DFT results

* BiSbSeTe2 in Cm, sheet, 2 layers: rVV10 (remark: doubtful) conduction band minimum below the vacuum level 4.76 eV
* (112̄0)-oriented trigonal Cd₂ZnS₂Te surface in P3m1, 10.4-Å-thick slab: hybrid DFT (HSE06) conduction band minimum below the vacuum level 3.80 eV